Computed values

reaction AlH3(N(CH3)3)* → AlH3* + N(CH3)3* on Al/Ni-terminated NiAl(110) precovered with 3.2 PF3 per nm², lateral cell area: 0.94 nm² by RPBE//rev-vdW-DF2 (remark: no saddle was found on the path; the clean surface's value is doubtful) => energy of the proposed path's top less that on the clean surface, both relative to the gas 0.20 eV
As DB with three Ga back bonds near the HfO2/(110) GaAs interface, 1.3 Å into the GaAs from interface 1, the upper (110) face of GaAs against HfO2, total charge +1, reaction: As-H + H on an anion → bare As + H2 by r²SCAN + harmonic transition-state theory (remark: one path at one site in one model; HSE06 and r2SCAN have different tops; only H's modes are counted; no tunnelling; not checked against measurements) => kinetic isotope effect on the forward rate, hydrogen over deuterium (at 125 °C) 3.9, kinetic isotope effect on the forward rate, hydrogen over deuterium (at 400 °C) 2.4
pristine (0001) facet of h-La2O3, reaction LaCl3(py)* + pyridine(g) → LaCl3(py)2* (py = pyridine) at a top La atom (originally bonded to 6 O), A = 1.20 nm² per surface cell by ωB97M-V//r²SCAN+rVV10 (remark: not checked against measurements; a state may be metastable) => reaction energy of the ligand's uptake -0.15 eV
initially bare 4H-SiC(11-20) slab + 7.5 S nm⁻², reaction S(g) → S(surface), A = 1.07 nm² per surface cell by r²SCAN+rVV10 (remark: this method missed its lab check on metals) => mean reaction energy (from zero up to this coverage) -4.61 eV
amorphous In-Ga-Zn-O (In:Ga:Zn = 5:1:3), O atom (bonded to 2 In and 2 Zn; to 2 In and 3 Zn without the defect; 2.58 Å from the defect) at an O vacancy holding one H (charge -1; as H on metal; the missing O was bonded to 3 In and 1 Zn; nearest metals In at 2.0 Å, In at 2.0 Å, Zn at 2.3 Å, In at 2.5 Å and In at 3.7 Å) by LAK on r²SCAN geometries (remark: such values missed their lab check; a learned potential made the glass; it may ionize in a larger cell; metals trap two of the electrons, and in HSE06 such forms are almost never as stable as charge +1) => quadrupole coupling C_Q of ¹⁷O 1.87 MHz
interstitial H near the interface of Al2SiO5 on GaN(0001), 2.8 Å into the amorphous Al2SiO5 from interface 2, the N face, (000-1), of GaN against Al2SiO5, bonded to 1 O at charge +1, bonded to 1 Al at charge -1 by DFT-HSE06 (remark: one site in one model; one charge is only metastable; its depth differs with its charge; this method missed its lab check) => transition level above valence band of GaN (+1/0) 4.80 eV, transition level below conduction band of GaN (+1/0) -1.59 eV, transition level above valence band of amorphous Al2SiO5 (+1/0) 5.70 eV, transition level below conduction band of amorphous Al2SiO5 (+1/0) 0.01 eV
exchange reaction GeH3CH2CH3(g) + Zn(C2H5)2(g) → GeH2(CH2CH3)2(g) + ZnH(C2H5)(g) by CCSD(T)//ωB97X-D3(BJ) (remark: not checked against measurements) => reaction enthalpy at 298 K -7.6 kJ/mol
amorphous In-Ga-Zn oxide (In:Ga:Zn = 2:1:2), O atom (bonded to 1 In and 3 Zn; 3.97 Å from the defect) at interstitial H (charge +1; as a hydroxyl; nearest metals Zn at 2.5 Å, Ga at 2.5 Å, Zn at 2.5 Å, In at 2.7 Å and In at 2.7 Å) by DFT-r2SCAN (remark: not checked against measurements; a learned potential made the glass; includes a lasting rearrangement of the glass; without the cell's charged background, about 0.2 eV higher per unit of positive charge; with the core hole its sign may differ) => initial-state O 1s binding-energy shift (relative to its element's mean in the defect-free film) -0.41 eV, initial-state O 1s binding-energy shift (relative to the same atom without the defect) 0.14 eV
beta-silicon nitride, technetium-on-silicon substitution (Tc_Si), spin state with total moment 0 μB for defect charge -3 and 1 μB for defect charge -4, metastable form of the defect at charge -4 by HISS (remark: one charge is never the lowest (negative U); an unsure charge correction; such values missed their lab check) => relaxation energy (charge -3, from the geometry of charge -4) 1.33 eV, Huang Rhys factor (charge -3, from the geometry of charge -4) 31, effective phonon energy (charge -3, along the -3/-4 configuration coordinate) 38 meV, relaxation energy (charge -4, from the geometry of charge -3) 1.10 eV, Huang Rhys factor (charge -4, from the geometry of charge -3) 25, effective phonon energy (charge -4, along the -3/-4 configuration coordinate) 38 meV
dimerized Si0.5Ge0.5(100)-(2×1) with all dimer atoms singly capped by hydrogen, etch step (*Si)SiH3 + *Ge-H → *Si-*Ge + SiH4(g) (SiH4 leaving, with a neighbour's H; once the site has reacted with 2 H2), Si site with initial bond lengths Si–H 1.48, 1.49, 1.49 Å and Si–Si 2.35 Å, 2.35 Å bond cleaved, 1.22 nm² cell by rev-vdW-DF2//r²SCAN+rVV10 (remark: not checked against measurements; one random arrangement of the alloy; the atom is taken from another neighbour than the equation's) => reaction energy (to the separated products, at the best site found) 1.19 eV
gaseous CH2CNCCH by PBE0-D3(BJ) => dipole moment 1.26 D, HOMO energy -6.96 eV, theoretical HOMO-LUMO gap 5.58 eV, zero-point energy 140.1 kJ/mol, standard entropy at 298 K 298 J/(mol K)
Ta (space group Im-3m), Pd migration by the interstitial mechanism by RPBE on r²SCAN geometries (remark: not checked against measurements) => solution energy at the highest saddle (against bulk Pd) 3.41 eV
amorphous In-Ga-Zn oxide (In:Ga:Zn = 4:1:1), O atom (bonded to 4 In at 2.10 to 2.62 Å), defect-free, quenched sample 6 by LAK on r²SCAN geometries (remark: such values missed their lab check; a learned potential made the glass) => quadrupole coupling C_Q of ¹⁷O 1.75 MHz
interstitial Ge in amorphous Ni55W45, atom relaxed after insertion at the largest voids, unweighted mean over sites by DFT-r2SCAN (remark: a learned potential made the glass) => Bader charge of Ge (at rest) -0.19 e, Bader volume of Ge (at rest) 13.9 Å³, magnetic moment of Ge (at rest) 0 μB, distance from Ge to its nearest atom (at rest) 2.34 Å
a-Al2O3 (7.2 OH/nm²), surface Al atom (bonded to 5 O, and to N of the adsorbate; 1.8 Å below the adsorbate-free surface's top heavy atom) beside intact adsorbed W(NtBu)2(NMe2)2, adsorption density 0.45 nm⁻² by PBEsol ΔSCF on r²SCAN+rVV10 geometries (remark: its lab check passed, but had no case like this; one small patch, and a learned potential made the glass; the surface is metastable, as it has a lower form; its calibration, in a metal, may not carry over; at best metastable, as a reacted form is lower) => core-level Al 2p3/2 binding energy (from the vacuum level of the adsorbate-free surface, calibrated to one measured line) 79.14 eV
rutile GeO2 (space group P42/mnm), Sc on Ge's site, net spin 1 μB at charge 0 and 0 μB at charge -1 by DD-r²SCAN (remark: the carrier changes its orbital on the way; from an extrapolated curve; such barriers missed their lab check, and real ones can be far lower) => Marcus capture barrier (electron capture at charge 0) 1.31 eV, classical capture barrier from the configuration-coordinate curves (hole capture at charge -1) 0.03 eV, Marcus capture barrier (hole capture at charge -1) 0.04 eV
GaN(0001) terminated by NH2 on 75 % and NH3 on 25 % of the top-layer Ga atoms, recoil ejection of NH3 from the surface, recoil group: whole NH3, direction: outward normal, surface attachment: 1 N-Ga bond, depth of group's N below highest atom: 0.55 Å, cell: 1.05 nm², temperature: 0 K by PBEsol on r²SCAN geometries (remark: not checked against measurements) => frozen-atom removal energy (to take neutral NH3 far away with every atom frozen) 2.38 eV
molybdenum phosphide (space group P-6m2, No. 187), F_i migration, ∥ [001] (fastest axis), P_F2 = 1 bar, hypothetical dilute solid solution with no compound formed by r²SCAN+rVV10 + harmonic transition-state theory on rescaled r²SCAN geometries and vibrations (remark: not checked against measurements) => log10 of the permeability in atoms/(m s) (100 °C) -24.9, log10 of the permeability in atoms/(m s) (400 °C) -5.5, log10 of the permeability in atoms/(m s) (800 °C) 3.5
amorphous indium gallium oxide with an atomic In:Ga ratio of 1:2, Ga atom (bonded to 4 O and 1 H; to 5 O without the defect; 1.74 Å from the defect) at an O vacancy holding one H (charge +1; as H on metal; the missing O was bonded to 3 Ga; nearest metals Ga at 1.7 Å, Ga at 1.9 Å, Ga at 2.2 Å, In at 3.2 Å and Ga at 3.7 Å) by LAK on r²SCAN geometries (remark: such values missed their lab check; a learned potential made the glass; includes a lasting rearrangement of the glass; the sign means little, as η is near 1) => quadrupole coupling C_Q of ⁷¹Ga 14.9 MHz
AlTi2N (space group P6_3/mmc, No. 194), Cl_i migration, 3D migration, highest saddle point, Cl with 3 Ti + 3 Al neighbours, host N atoms relaxed off-site by DFT-r2SCAN => shortest Cl-Ti distance 2.12 Å, shortest Cl-Al distance 2.65 Å, distance of Cl from the nearest ideal N site (a vacated one) 1.62 Å, length of Cl's hop 2.29 Å
elementary reaction SiH2I2* → SiH2I* + I* on Si-terminated WSi2(112) (tetragonal phase) at a preadsorbed Si coverage of 14.5 nm⁻², lateral cell area: 1.24 nm² by harmonic transition-state theory on r²SCAN+rVV10//rev-vdW-DF2 (remark: the same calculation in rev-vdW-DF2 missed its lab check on clean surfaces' barriers; the barrier may be far too high, as the path may not begin at the reactant's lowest pose; the search may have missed a lower arrangement of the layer) => log10 of the reaction probability per collision from the gas (300 °C) -0.9
splitting of the Si–Si bond of the Si model cluster SiH3-SiH3 on reaction with the OH⁻ anion under aqueous conditions, associative attack at 1 molar etchant, with 6 more water molecules included explicitly by ωB97M-V/SMD//B3LYP-D4 (remark: this method missed its lab check) => Gibbs energy barrier at 25 °C (largest rise from the reactants or any minimum reached first) 48.1 kJ/mol, log10 of the Eyring rate per bond in s⁻¹ (25 °C, 1 mol/L of etchant) 4.4, log10 of the second-order Eyring rate constant per bond in L mol⁻¹ s⁻¹ (25 °C, dilute limit) 4.4
SiO2 on GaN(1-100), Ga atom (bonded to 1 O at 1.87 Å and 3 N at 1.92 to 2.07 Å; 2.8 Å from the defect's centre; 1.6 Å into the GaN from the interface) at an N vacancy with added 2 H (charge 0; spin moment 1 μB; 0.3 Å into the amorphous SiO2 from the interface) in a stack by PBEsol ΔSCF on HSE06 geometries (remark: atoms' shifts narrowly missed their lab check; one small model of the interface; atoms move off their sites; a lower structure may be missing) => initial-state part of the Ga 2p shift (relative to the mean line inside the GaN without the defect) 0.30 eV, final-state (screening) part of the Ga 2p shift (relative to the mean line inside the GaN without the defect) 0.23 eV
a-SiOC (9 at.% C, H-free, Si42C10O64 supercell), reaction Si-O + HBr → Si-Br + H-O of one molecule with one Si-O bond, transition state for one representative 1.66 Å bond, attacked Si coordinated to 3 O and 1 C, leaving O coordinated to 2 Si at 129° to that bond by r²SCAN+rVV10 (remark: the glass is a bond-switching model; the attacked bond doesn't fully break) => distance from the attacked Si to the leaving O 1.88 Å, distance from the attacked Si to the molecule's Br 2.64 Å, distance from the molecule's Br to the transferred H 1.96 Å, distance from the leaving O to the transferred H 1.01 Å